Calculated properties

| crystal | system | method | greatest force pulling the F back [eV/Å] | rise of the F at the greatest force [Å] | angle of its flight from the normal (as the F comes clear) [degrees] | kinetic energy of its lateral motion (as the F comes clear) [eV] | kinetic energy of the slab (as the F comes clear) [eV] | largest displacement in the slab (as the F comes clear) [Å] |
|---|---|---|---|---|---|---|---|---|
| clean Al(111) surface after addition of 14.5 F/nm² | recoil ejection of F from the surface, outermost F atom with 1 F-Al bond to the surface, 8.851 eV recoil along the outward surface normal, 0.83 nm² cell, 0 K, single trajectory | r2SCAN molecular dynamics | 4.45 | 0.54 | 16 | 0.14 | 0.51 | 0.46 |